Calculated properties

According to r2SCAN on HSE06 geometries, a C interstitial defect (C_i) in monoclinic zirconia (charge -1, spin 1/2, about C1 symmetry, nucleus: Zr with 7 O at 2.05 to 2.34 Å and 1 C at 2.47 Å, 2.47 Å from the atom with the most spin) (remark: this charge is never the stable one; the isotropic part is numerically unsure by about 3 MHz; the isotropic part lacks core polarization; in a test radical the isotropic part was over 25% off the all-electron value) has an isotropic component of the ⁹¹Zr hyperfine tensor of 9.12 MHz.
At the r2SCAN on HSE06 geometries level, an oxygen divacancy (Va_O–Va_O) in ordered Hf0.5Zr0.5O2 in No. 7 (polar orthorhombic phase, Hf and Zr in alternate (001) planes, charge -1, spin 1/2, on the O site with 2 Hf and 2 Zr at a mean 2.19 Å and the O site with 2 Hf and 2 Zr at a mean 2.19 Å, about C1 symmetry, nucleus: Zr with 6 O at 2.07 to 2.24 Å, 3.4 Å from the atom with the most spin) (remark: hardly checked against measurements for such a metal; this charge is never the stable one; much of the isotropic part may be the PAW potential's error; the isotropic part is numerically unsure by about 3 MHz; the orbital term is left out, and may be large; the isotropic part lacks core polarization; in a test radical the isotropic part was over 25% off the all-electron value) shows an isotropic component of the ⁹¹Zr hyperfine tensor of 15.6 MHz.